Simulation summary

1. La2NiCu in P21/m: DFT-r2SCAN computed band gap 0.0 eV
2. Rb3SBr in Pnma, orthorhombic: DFT-HSE06 computed band gap 2.7 eV
3. Cs2CuBrCl3 in I4mm, tetragonal: DFT-HSE06 computed band gap 0.8 eV
4. HfMnGa2 in Pnma, orthorhombic: DFT-r2SCAN computed band gap 0.0 eV